Crystal  System  Functional  Ru-Cl distance (breaking bond) [Å]  Ru-Cl Mayer bond order (breaking bond)  H-Si distance (breaking bond) [Å]  H-Si Mayer bond order (breaking bond)  Ru-Si distance (forming bond) [Å]  Ru-Si Mayer bond order (forming bond)
the transition state of the gas-phase silylation RuCl4 + SiHCl3 → Ru(SiCl3)Cl3 + HCl  singlet path  ωB97X-D3(BJ)  2.42  0.82  1.83  0.29  2.39  0.73